DFT results

- Mo2O3F (space group Cmcm): hybrid DFT (HSE06) theoretical band gap in one spin channel 4.77 eV
- Ag₂BaPt (space group R3m): DFT (r2SCAN) (remark: metallic, and in good metals electrons carry most of the heat) Pugh ratio (K/G) 2.60, v_l 3.01 km s⁻¹, v_t 1.52 km s⁻¹, mean sound velocity v_m 1.70 km s⁻¹, characteristic Debye temperature Θ 172 K, minimum lattice thermal conductivity κ_min 0.38 W/(m·K)
- GaIrNb₁₄ (space group Cmmm), Ir-193 Mossbauer data: DFT (r2SCAN) isomer shift (IS) at the Ir site relative to Ir metal 1.70 mm/s
- Br₈Ca₃Cs₂ (space group C2/m): r2SCAN+rVV10 density of states effective mass for electrons 0.43 m_e, effective density of states in the conduction band at 300 K 7e+18 cm^-3, spacing of the two lowest CBs 0.48 eV, m_h* 7.2 m_e, hole DOS mass m_dh 8.4 m_e, effective density of states in the valence band at 300 K 6.1e+20 cm^-3
- BaLi₃Sb₂ (space group C2/m): r2SCAN+rVV10 occupation n_5p per Ba atom 6.0, normalized first moment of the occupied Ba 5p projected density of states about the VBM -13.71 eV, occupation n_5s per Sb atom 1.7, normalized first moment of the occupied Sb 5s projected density of states about the VBM -8.67 eV, occupation n_5p per Sb atom 4.6, normalized first moment of the occupied Sb 5p projected density of states about the VBM -1.83 eV
- Cu₅IrMg₆ (space group Cmmm): DFT (r2SCAN) DOS(E_F) 0.34 per eV per atom
- Hf₆RuZn (space group I4/mmm): DFT (r2SCAN) spectral extent of optical hyperbolicity 0.00 eV, average interband ε₂ between 800 and 2500 nm 49
- Cu₂MgSc (space group P4/mmm): DFT (r2SCAN) unscreened intraband plasma energy 6.02 eV, lowest principal unscreened plasma frequency 5.86 eV, lowest plasmon frequency 12.68 eV, plasmonic figure of merit −ε′/ε″ at 633 nm 0.30, absorptance averaged over the solar spectrum in the opaque limit 35 %, fraction of daylight transmitted by a 10-nm-thick film 32 %
- Br₃CuKLi (space group C2/m): r2SCAN+rVV10 energy above the convex hull 96 meV atom⁻¹, cohesive energy 3.11 eV per atom, volumetric mass density 3.40 g/cm³
- AuC₂STi₄ (space group P-6m2): DFT (r2SCAN) average atomic basin volume of titanium from Bader analysis 9.0 Å^3, average atomic basin volume of gold from Bader analysis 24.4 Å^3, average atomic basin volume of carbon from Bader analysis 13.4 Å^3, average atomic basin volume of sulfur from Bader analysis 18.4 Å^3
- F₅NaORb₂V (space group I4mm): r2SCAN+U electric field gradient V_zz at O -2.22 ×10²¹ V/m², EFG asymmetry parameter η at the O site 0.00, absolute value of eQV_zz/h at the oxygen nucleus 1.38 MHz, highest zero-field quadrupole resonance frequency of the O nuclei 0.413 MHz
- Br₆MnRb₂Sr (space group Fm-3m): r2SCAN+U+rVV10 net spin moment 0.00 μB per atom